Simulation summary

formula  space group  case  theory  remark  largest local spin magnetic moment μ$_{spin}$ [Bohr magnetons]
Sr3HfV2O9  P-3m1  -  HISS  -  0.854
CrSnO$_4$  I$\bar{4}$m2, tetragonal  -  HSEsol  -  1.957
H$_4$CoO$_2$Br$_2$  C2/m, monoclinic  -  TM  -  2.576
BaCoTe2O8  C2/m  (100) surface, 8.5 Å film  HSE06  -  2.014
(100)-oriented Co$_3$Ag$_2$Al surface  C2/m, monoclinic  16.2 Å thin film  r2SCAN  -  1.930
(110)-oriented Rb$_2$VF$_2$Cl$_4$ surface  C2/m, monoclinic  11.2 Å thin film  HSE06  -  0.810
Mn$_4$SnO$_8$  C2/m, monoclinic  -  r2SCAN  not the ground state  3.515
HNiOF  R3m, rhombohedral  palladium replacing nickel ($\mathrm{Pd_{Ni}}$), 1-in-7 replacement  r2SCAN  -  1.702